{"compound": "reaction of HBr with WO2(OH)–OWO2OH (model compound for WO3) that cleaves the W–O linkage in aqueous solution", "system": "3 further explicit waters, etchant at 1 mol/L, its parts already together, a path on which the metal first binds the new group", "method": "LC-ωPBE-D3(BJ)/SMD//B3LYP-D4", "remark": "this method missed its lab check; the change with temperature is unreliable; the metal has fewer neighbors than in many solids, so may react far more easily than its film; the metal may hold too few waters; ωB97M-V's barriers on metals are below measured ones; forms with a further bridge, which can be much lower, were left out", "log10 of the Eyring rate per bond in s⁻¹ (80 °C, 1 mol/L of preassociated etchant)": 4.2}
{"compound": "gas-phase ligand exchange via proton transfer RuF5 + HN(CH3)2 → Ru(N(CH3)2)F4 + HF", "method": "ωB97X-D3(BJ)", "remark": "spin-contaminated", "activation entropy at 298 K and 1 bar (from separated reactants, doublet path) [J/(mol K)]": -178.2, "zero-point contribution to the activation enthalpy (from separated reactants, doublet path) [kJ/mol]": -7.4}
{"compound": "IrAl", "space_group": "Pm-3m", "system": "interstitial O next to a vacancy of Al", "method": "LAK + defect scattering theory", "remark": "not checked against measurements; only metastable, as the same atoms are lower as a pair", "residual resistivity in the dilute limit [μΩ cm per at.%]": 46.3}
{"compound": "water-induced Hf–O bond scission in aqueous Hf(OH)3-OHf(OH)3 (a molecular model of HfO2)", "system": "6 further explicit waters, in pure water, hydrolysis", "method": "LC-ωPBE-D3(BJ)/SMD//B3LYP-D4", "remark": "this method missed its lab check; includes the metal's uptake of water; the metal may hold too few waters; forms with a further bridge, which can be much lower, were left out", "Gibbs energy of the reactant complex relative to the separated reactants (25 °C) [kJ/mol]": -128.4, "Gibbs energy of the transition state relative to the separated reactants (Hf-O breaks, 25 °C) [kJ/mol]": -74.6, "Gibbs energy of the product complex relative to the separated reactants (25 °C) [kJ/mol]": -105.2}
{"compound": "a 4-atom Nb cluster on bare tetragonal W2N(001), of the β-Mo2N type", "system": "unreacted with the surface", "method": "r2SCAN+rVV10", "remark": "this method missed its lab check; rests on an intact structure that is metastable against reacting with the surface; the program warned about an electronic state; the slab's magnetism may be an artefact; the surface is metastable, as it has a lower form", "energy of the heaped or upright form less the flat-lying form [eV]": 2.77}
{"compound": "reaction Al(Me-amd)Cl* → AlCl* + Me-amd* on Al-terminated Ni2Al3(10-11)", "system": "Me-amd: N,N'-dimethylacetamidinate", "method": "rev-vdW-DF2", "Al-N distance in the transition state (breaking bond) [Å]": 2.65, "magnitude of the transition state's imaginary frequency (rigid slab) [cm-1]": 101, "net Bader charge on the adsorbate in the transition state [e]": -1.40, "zero-point correction to the forward barrier [eV]": 0.01}
{"compound": "WC", "space_group": "P-6m2", "system": "free-standing 1.49 nm diameter [10-10] nanowire, 84 atoms per repeat, as W42C42", "method": "RPBE on rescaled r2SCAN geometries", "remark": "this method missed its lab check on elements' work functions", "work function [eV]": 4.19}
{"compound": "molybdenum mononitride", "space_group": "Pnma, no. 62", "system": "Bi impurity, rich limits set by the pure elements or spontaneous vacancies, ignoring other compounds", "method": "r²SCAN", "remark": "this method missed its lab check; the perfect host can distort, which makes this less sure; this route is in doubt", "equilibrium activation energy of diffusion by Mo vacancies, from its most stable site (Mo-rich) [eV]": 2.64, "equilibrium activation energy of diffusion by Mo vacancies, from its most stable site (N-rich) [eV]": 1.61}